Simulation summary

With r2SCAN, we obtain for CaLaMgTaO₆ (P2₁) (temperature: 300) a κL along c at 300 K (r2SCAN-BTE) of 3.47 W/mK.
With r2SCAN, we obtain for beta′-Ni₂TiAl a volume per atom of 12 Å³ per atom.
In experiments on CaWO4 (I41/a), the density is 6.12 g/cm³ (293 K). Calculations on scheelite CaWO₄ with r2SCAN yield a density of 6.13 g/cm^3, an energy relative to competing phases of -135 meV per atom and a crystal binding energy relative to isolated atoms of 6.44 eV/atom.
Calculations on strontium zinc antimonide (SrZn₂Sb₂) (P3̄m1) with HSE06 yield a bulk modulus calculated with the HSE06 hybrid functional of 46 GPa, a modulus of rigidity from HSE06 of 21 GPa and an E (HSE06) of 54 GPa.
Calculations on barium aluminum nitride (Ba₃Al₃N₅) (P1̄) with r2SCAN yield an average sound velocity vm of 3.30 km/s, a fastest elastic wave speed in any crystal direction of 6.30 km/s, a minimum acoustic velocity v_min over all propagation directions of 1.96 km/s, a polycrystalline acoustic impedance of 29.4 MRayl and an amorphous limit of the lattice thermal conductivity at 300 K from the Cahill model of 0.89 W/mK.
With HSE06, we obtain for pyrochlore In₂Ge₂O₇ a formation energy of -1.7 eV/atom.
Calculations on chalcopyrite CaGeN₂ with r2SCAN, static, by perturbation theory yield a maximum static SHG coefficient for parallel polarizations of 9.00 pm/V and a powder-averaged static SHG coefficient of 6.589 pm/V.
Calculations on BaMg₅In₂ intermetallic (Immm) (spin-orbit: if heavy) with isotropic Eliashberg theory in r2SCAN yield an isotropic Eliashberg Tc of 0.0 K.
Calculations on CuZnW2O8 (P1) with r2SCAN yield a largest atom-resolved magnetic moment of 0.69 μB, a μ0M of 0.00 T and a ferromagnetic stabilization energy relative to the lowest competing magnetic order of -3 meV per magnetic atom.
With r2SCAN, we obtain for magnesium beryllium telluride (MgBe₃Te₄) (P4̄3m) a volume per atom of 25 Å³ per atom.
With HSE06, on the structure from r2SCAN+U, we obtain for Sr₂CoTeO₆ (P2₁/c) a high-frequency dielectric constant (HSE06) of 3.78.
With r2SCAN, we obtain for DyPt4In4 (P63/mmc) a density of 12.87 g/cm^3, an energy relative to competing phases of -4 meV per atom and a density of states at the Fermi level of 0.37 per eV per atom.
With r2SCAN with independent particles and HSEsol's gap, where absorption reaches 1 per μm, we obtain for MgZn4Te5 (I-4) (gap: own, wavelength: 1550, thickness: 500) a photon energy at which the absorption coefficient reaches 1 μm⁻¹ of 2.45 eV.
Calculations on zinc cobalt iron oxide (ZnCoFe₄O₈) (F4̄3m) (temperature: 300, mass of: Fe, mass: 30.0) with Boltzmann equation in the hybrid HSE06, with Fe's mass set to 30 yield a HSE06-BTE average phonon linewidth normalized by frequency at 300 K with mass substitution on one element of 1.77 %, a wave-like tunneling fraction of κL at 300 K from the HSE06 Boltzmann transport equation with one element's atomic mass altered of 3.95 %, a Γ_4ph/Γ_total of heat-carrying modes (300 K, BTE, HSE06, modified mass for one element) of 4.3 % and a 50% heat accumulation mean free path Λ50 at 300 K from the Boltzmann transport equation (HSE06, mass substitution on one element) of 126.5 nm.
Calculations on NaSi₂N₃ (Cmc2₁) with r2SCAN yield a phononic thermal conductivity κph parallel to the crystallographic a axis at 300 K from the BTE at the r2SCAN level of 34.16 W/mK, a b-axis lattice thermal conductivity at 300 K from the Boltzmann transport equation with r2SCAN of 39.92 W/mK, a κL along c at 300 K (r2SCAN-BTE) of 42.20 W/mK, a thermal-conductivity-weighted median phonon mean free path at 300 K from r2SCAN BTE calculations of 189.7 nm, a directionally averaged lattice thermal conductivity κl at 300 K for a monoisotopic composition (Peierls–Boltzmann equation, r2SCAN) of 38.97 W/mK and a Γ_4ph/Γ_total of heat-carrying phonons at 300 K (r2SCAN, BTE) of 5.3 %.
With r2SCAN+rVV10, we obtain for Ca₂P₂Se₆ (R3̄) a magnetization M of 0.0 μB per atom.